Computed values

| Compound | Symmetry | Functional | Remark | Energy of mixing from NaGaS2 and LiGaS2 in the I-42d structure [meV/atom] |
|---|---|---|---|---|
| NaLi₃Ga₄S₈ | #81 | PET-MAD-S 1.6 (machine-learned potential) | doubtful: the cell and its end members may not have kept one structure | 17.33 |